Computed values

With HSE06, we obtain for ZrCaO₃ [I4/mcm] a clamped-ion dielectric permittivity ε(∞) of 4.01, an index of refraction (n) of 2.00, an optical birefringence of 0.034, a below-bandgap Fresnel reflectance of 0.112 and an optical polarizability of 7.88 Å³ per formula unit. In the lab, ZrCaO3 (orthorhombic perovskite, Pnma) shows a refractive index of 2.06 (at 589 nm, greatest principal value).
With r²SCAN, we obtain for MoZnN₂ [P6₃/mmc] a clamped-ion dielectric permittivity ε(∞) of 13.5, a lattice contribution to the static dielectric constant of 16.7, an index of refraction (n) of 3.67, an optical birefringence of 0.885, a below-bandgap Fresnel reflectance of 0.327 and an optical polarizability of 7.52 Å³ per formula unit.
With r²SCAN and r²SCAN+rVV10, we obtain for Hf₃Ba₂S₈ [C2/m] a clamped-ion dielectric permittivity ε(∞) of 5.65, a lattice contribution to the static dielectric constant of 11.8, an index of refraction (n) of 2.38, an optical birefringence of 0.266, a below-bandgap Fresnel reflectance of 0.166 and an optical polarizability of 50.7 Å³ per formula unit.
With r²SCAN and r²SCAN+rVV10, we obtain for ottemannite Sn₂S₃ [Pnma] a clamped-ion dielectric permittivity ε(∞) of 8.62, a lattice contribution to the static dielectric constant of 10.4, an index of refraction (n) of 2.94, an optical birefringence of 0.070, a below-bandgap Fresnel reflectance of 0.242 and an optical polarizability of 20.3 Å³ per formula unit.